Formula & Space group & System & Functional & Remark & Result \\
\hline
Zn₂Cd₂SeTe₃ & Pmm2 & - & PET-OMAD-S+D3(BJ) (machine-learned potential) & - & formation energy -0.33 eV per atom \\
Li₃Cl₂Br & P3m1 & neutral interstitial F atom (Fᵢ), 36 atoms/cell & HSE06 hybrid DFT & doubtful & cell spin magnetic moment 0.000 μ_B; largest local magnetic moment (spin contribution) 0.001 μ_B \\
boron arsenide & P6₃/mmc & nanosheet, thickness 1 layer & rev-vdW-DF2 & - & mean NN distance 1.958 angstrom; out-of-plane distance between the outermost atoms 0.000 angstrom; unit-cell parameter a 3.391 angstrom \\
GeSi₃ & Pmc2₁ & - & SCAN & doubtful: it includes the strain energy of another functional's geometry & formation energy 0.03 eV per atom \\